First-principles data

acetic acid adsorbed on bare Ni(111) (coverage 1.20 per nm², intact) was studied in r2SCAN+rVV10, where its minimum O-Ni distance between adsorbate O and surface Ni equals 1.99 angstrom, its largest C-O bond length change upon adsorption equals -0.043 angstrom, its largest O-H bond length change upon adsorption equals 0.036 angstrom and its largest C-C bond length change upon adsorption equals -0.006 angstrom.